Computed values

When the (110) surface of MnFeP2 (space group Pmc21) is calculated with r2SCAN meta-GGA, the surface energy is 1.33 J/m². We ran r²SCAN with independent particles and G0W0's gap, at 589 nm on orthorhombic CdBa2S3 (space group Pnma) (gap: G0W0, wavelength: 589, thickness: 500) and found that its refractive index at 589 nm, if that lies below the direct gap is 2.25 and its birefringence at 589 nm, if that lies below the direct gap is 0.034. We ran r²SCAN+rVV10 on cubic BeRu2Ge (space group Fm-3m) and found that its volume is 12.1 Å³ per atom. We ran r2SCAN meta-GGA on tetragonal Ga4Ti2Dy (space group I4/mmm) and found that its shear modulus is 62 GPa and its Young's modulus is 156 GPa. When orthorhombic Au3BaSb (space group Cmcm) is calculated with r2SCAN meta-GGA, the bulk modulus is 69 GPa. We ran r2SCAN meta-GGA on the (116) surface plane of tetragonal Fe2ScSi2 (space group I4/mmm) and found that its surface energy is 1.88 J/m². When tetragonal WTi4C4 (space group I4/m) is calculated with DFT (PBEsol), the net moment is 0.00 μB per atom. When monoclinic Sn2Cd2Sb3P (space group C2) is calculated with HSE06 hybrid DFT, the computed least direct gap is 0.35 eV and the computed band gap with spin-orbit coupling is 0.21 eV. When orthorhombic HfCuKS3 (space group Cmcm) is calculated with r2SCAN meta-GGA, the energy of formation is -1.48 eV per atom. We ran AFQMC on cohesion (with the RPA's size correction) on monoclinic SrLi2Br4 (space group C2/m) and found that its cohesive energy by AFQMC is 3.57 eV per atom and its share of the cohesive energy that comes from correlation is 23.9 %. When monoclinic C3H8S2 (space group P21/c) is calculated with r²SCAN+D4, the lattice energy is 65.9 kJ/mol. When the (10-11) surface plane of trigonal Bi2Au6Ca (space group P3m1) is calculated with r2SCAN meta-GGA, the surface energy is 0.74 J/m².